Formula & Symmetry & Theory & Bandgap difference (lowest direct − fundamental, DD-r2SCANH) [eV] \\
\hline
calcium selenate & Imma, No. 74 & DD-r2SCANH with spin-orbit coupling & 0.30 \\